## L12 TaRh3 (space group Pm-3m), Re substituting for Ta, 1 in 8
r2SCAN-L results
mean density of states in a window of roughly ±0.4 eV centred on EF: 0.631 states/eV per atom

## KCN (space group Pmmn), (001) surface, 10.5 Å film
N12-SX results
ionization potential (IP): 7.36 eV

## Al₅Si (101̄0) (space group P6̄2m, hexagonal), 4.2 Å slab
HSE results
vacuum work function: 4.15 eV

## Cd6S5Se (space group Pmmm), neutral Cd vacancy (site 3 of 4), 24-atom cell
r²SCAN results
average outward breathing displacement of the defect's nearest neighbours: 0.102 Å
largest displacement of a host atom: 0.187 Å

## ScPt2Ag (space group I4/mmm), neutral Pt vacancy, 32-atom cell
HSE results
mean density of states in a window of roughly ±0.4 eV centred on EF: 0.282 states/eV per atom

## MgSc₂Si₂ (space group P4/mbm, tetragonal), niobium replacing scandium, 1 out of 12
HSE results
mean density of states in a window of roughly ±0.4 eV centred on EF: 0.268 states/eV per atom

## Mn₂CoPd₈ (space group C2/m, monoclinic)
MVS results
theoretical VBM–CBM gap: 0.00 eV

## V₂Ti₂O₇ (space group C2/m, monoclinic)
HSE results
magnetic moment per atom: 0.36 μB/atom

## ordered PbS₀.₂Se₀.₄Te₀.₄ (space group I4mm, tetragonal)
HSE results
theoretical VBM–CBM gap: 0.91 eV

## GaAl₆P₂As₅ (space group R3m, rhombohedral), zinc replacing aluminum (site 6 of 6), 1 out of 18
r²SCAN results
lattice parameter along the a axis: 3.974 Å
c: 68.01 Å
mean distance between the dopant and its 4 nearest neighbours: 2.418 Å
relative change in mean atomic volume: -0.103 %

## Cu2CdGeTe4 (space group I-42m), Zn substituting for Cu, 1 in 8
HSE results
remark: doubtful
theoretical largest Eg near the Fermi energy: 0.550 eV

## Si₇C (space group I4̄2m, tetragonal), neutral carbon self-interstitial, supercell size: 32 atoms
r²SCAN results
largest displacement of a host atom: 0.890 Å